Computed values

Calculations on a Ga atom (bonded to 4 O; 3.83 Å from the defect) at interstitial H (charge +1; as a hydroxyl; nearest metals Ga at 2.4 Å, Ga at 2.7 Å, Ga at 3.1 Å, Ga at 3.3 Å and Ga at 3.3 Å) in amorphous Ga2O3 with LAK on r2SCAN geometries (remark: such values missed their lab check; a learned potential made the glass) yield a ⁷¹Ga quadrupole coupling constant (C_Q) of -24.1 MHz.

Calculations on a Ga atom (with a share of the trapped electrons; neighbours O at 1.87, 1.89 and 1.91 Å; nearest metal Ga at 2.42 Å; 1.74 Å from the defect) at an O vacancy holding one H (charge -1; as H on metal; the missing O was bonded to 3 Ga; nearest metals Ga at 1.5 Å, Ga at 1.7 Å, Ga at 2.1 Å, Zn at 3.6 Å and Ga at 3.6 Å) in amorphous Ga-Zn oxide (Ga:Zn = 2:1) with HSE06 on r2SCAN geometries (remark: such values missed their lab check; a learned potential made the glass; metals trap two of the electrons) yield a ⁷¹Ga quadrupole coupling constant (C_Q) of -19.2 MHz and an EFG asymmetry parameter η of 0.42.